## MoSSe, ultrathin sheet
PBE results
remark: doubtful
ionization energy: 5.3 eV